{"formula": "La₂AlGaO₆", "sg": "No. 148", "xc": "DFT-LDA", "remark": "doubtful: it includes the strain energy of another functional's geometry", "energy of mixing from LaGaO3 and LaAlO3 in the R-3c structure [meV/atom]": 3.680}